Simulation summary

2H-SnS2 (space group P-3m1), +1.6% biaxial strain in the (10-10) plane, other dimensions held | r2SCAN+D3(BJ) | lowest zone-centre optic mode frequency (negative when imaginary): 199.5 cm⁻¹
Ca1 Pd2 Sr1 Zn1 (space group Imm2) | GGA-PBEsol | lowest zone-centre optic mode frequency (negative when imaginary): 89.07 cm⁻¹
Al1 As3 B1 Ga1 (space group Imm2) | PET-MAD-S 1.6 (machine-learned potential) | lowest zone-centre optic mode frequency (negative when imaginary): 90.28 cm⁻¹ | mean κ$_{lat}$ (T = 300 K): 40.19 W m-1 K-1 | Tr(κ$_L$)/3 at room temperature with zero isotopic mass variance: 41.18 W m-1 K-1
InAl4Sb4P (space group Cm) | HSE | lowest zone-centre optic mode frequency (negative when imaginary): 47.05 cm⁻¹
N4 Nb1 Zr3 (space group Pm$\bar{3}$m) | r²SCAN | lowest zone-centre optic mode frequency (negative when imaginary): 142.2 cm⁻¹
Ag2HgSnS4 (space group I-42m) | optB88-vdW | lowest zone-centre optic mode frequency (negative when imaginary): 22.79 cm⁻¹
γ''-NbNi$_3$ (space group I4/mmm), -0.5% uniaxial strain parallel to [110] | r²SCAN | lowest zone-centre optic mode frequency (negative when imaginary): 180.1 cm⁻¹
chalcopyrite copper aluminium ditelluride, -1.5% equibiaxial strain in (100) | HSE | lowest zone-centre optic mode frequency (negative when imaginary): 56.85 cm⁻¹